{"compound": "Fe2Ni3Al", "space_group": "No. 63", "system": "double counting: fixed, kelvin: 600", "method": "r²SCAN+DMFT at 600 K with a fixed double counting", "magnetic-ion character at the poorer band edge in DMFT, set to 0 if gapless or if a wide band determines the gap [%]": 0.00}